DFT results

crystal  space group  method  remark  result
RaTl2GePo4(110) slab  P-42_1c  r2SCAN  may be polar  surface energy 0.29 J m-2
BaSr3Ag4Bi4  C2/m  r2SCAN+rVV10  -  heat of formation -0.73 eV/atom
MgAlVO4  Cmcm  HSE06  -  calculated direct gap E_g^dir 3.45 eV
FeRhBe2  Fm-3m  PBEsol  -  calculated E_g 0.00 eV
Ti2GeO3  C2/m  r2SCAN+U  -  calculated E_g 0.00 eV
LaMg3N3  P-6m2  r2SCAN  -  net magnetic moment μ 0.00 μB per atom
Mn2PN3  Cmc2_1  r2SCAN  -  maximum local moment m_max 3.78 Bohr magnetons; net magnetization 0.00 T
CaCu5-type GdFe5  P6/mmm  r2SCAN+DMFT at 600 K with a fixed double counting  -  spectral weight on magnetic ions normalised to the total at the poorer edge of the DMFT energy gap, assigned 0 if there is no gap or a broad band sets it 0.00 %
TiNb4Te8  P6_3/mmc  r2SCAN+rVV10  the magnetic order is undecided  net magnetic moment μ 0.00 μB per atom
MgBe2H6  P2_1  r2SCANh  the crystal is unstable  H2 release energy 0.25 eV per molecule
CaNb6Ga  Pmma  r2SCAN  -  volume per atom 19.9 Å³/atom
Sr3MoTe5  P2_1/m  r2SCAN  -  volume per atom 34.4 Å³/atom